Computed values

According to PET-MAD-S 1.6 (machine-learned potential), Mg₃SbAs in C2/m (remark: doubtful: the cell and its end members may not have kept one structure) has a mixing energy relative to Mg₃Sb₂ and Mg₃As₂ in the P3̄m1 structure of 21.80 meV per atom.